{"formula": "Se vacancy with added 2 F near the interface of amorphous HfO2 on monolayer WSe2", "case": "within 1L WSe2, 1.6 Å away from interface no. 1", "xc": "r2SCAN+rVV10", "remark": "one site in one model; one charge is only metastable; the same calculation in HSE06 missed its lab check", "(-2/-3) charge transition level above the VBM of monolayer WSe2 [eV]": 1.57, "(-3/-4) charge transition level above the VBM of monolayer WSe2 [eV]": 1.68}